crystal; space group; case; method; result
As7BIn6; R3m, rhombohedral; -; r2SCAN meta-GGA; formation energy from the elements -0.18 eV/atom
AgGaSc; P-6m2, hexagonal; uniaxial strain ε = -0.75% along [1-100]; DFT (PBEsol); average volume per atom 17.8 Å³ per atom
MgGa2Ge2; I4/mmm; -; DFT (PBEsol); average volume per atom 20.1 Å³ per atom
Au2InSb; R-3m, rhombohedral; uniaxial strain ε = +0.8% along [1-100]; mBEEF; average volume per atom 22.4 Å³ per atom
Fr2I6KSc; Fm-3m, cubic; using the Fr2KYI6 cell parameters; HISS; calculated bandgap 4.02 eV
Ag2Au2O4PbSn; C2, monoclinic; +0.5% (001) biaxial strain; DD-r2SCANH; calculated bandgap 1.77 eV
Cu2InAlS2Se2; P1; -; r2SCAN meta-GGA; electron band mass 0.15 m_0
Cs4Cu4Te3Se; Cm; -; r2SCAN meta-GGA; electron band mass 0.37 m_0